WC predicts that BaPbN2C2S2Cl2 (Pm, #6) (-0.8% strain applied along the [010] axis) has an electron effective mass of 0.81 electron masses.

LDA gives Zn5HgTe6 (P3m1) an electron effective mass of 0.06 electron masses.

GGA-PBE predicts that Ba3ZrTi2O9 (Amm2, #38) (under uniaxial strain of -3% in the [100] direction, other dimensions fixed) has an electron effective mass of 0.76 electron masses.

GGA-PBEsol predicts that HfSnW2N4O4 (Cm, #8) has an electron effective mass of 0.96 electron masses.

WC+SOC predicts that KRbH2 (P4/mmm) (remark: doubtful) has an electron effective mass of 0.42 electron masses.

GLLB-SC gives Ba2CaWO6 (I4/m, #87) (biaxially strained by +1.2% in the (110) plane) (remark: doubtful) an electron effective mass of 1.26 electron masses.

LDA predicts that ScB5N6 (P-62m) has an electron effective mass of 0.64 electron masses.

GGA-PBEsol predicts that defect chalcopyrite HgGa2Se4 (I-4) (+1% biaxial strain in the (001) plane) has an electron effective mass of 0.10 electron masses.